Calculated properties

* Pb4Pt4PdNi3 (Cm, monoclinic): r2SCAN meta-GGA average nearest-neighbor distance at the 9-coordinate Pb site 2.890 Å